Calculated properties

hexagonal lanthanum oxide, (V_O + V_O) complex, charge -3, spin 3/2, on the O site with 4 La at a mean 2.39 Å and the O site with 4 La at a mean 2.39 Å, about C2h symmetry | HSE (remark: the ground state is unsure) | net spin magnetization summed over all La sites: 1.98 electrons | net spin magnetization summed over all O sites: 1.02 electrons